r2SCAN gives Mg5Zn14AlO(OH)20F19 (P1) a theoretical electronic band gap of 3.63 eV. r2SCAN+rVV10 gives Pb2Ta2O7 (C2) a theoretical electronic band gap of 3.10 eV. HSE06 gives Al20AsN19 (Pm) a theoretical electronic band gap of 0.79 eV. HSE06 predicts that MgHfN2 (Fd-3m) (no spin) has a theoretical electronic band gap of 1.90 eV. HSE06+D3 gives BSe (R3m) a theoretical electronic band gap of 2.43 eV. r2SCAN gives Ca10Al3Ti4Ta3Si10O50 (P-1) a theoretical electronic band gap of 3.41 eV. HSE06 predicts that PbBi2O4 (Pcc2) has a theoretical electronic band gap of 2.49 eV. HSE06+D3 predicts that WBSe2S (R3m) has a theoretical electronic band gap of 1.71 eV.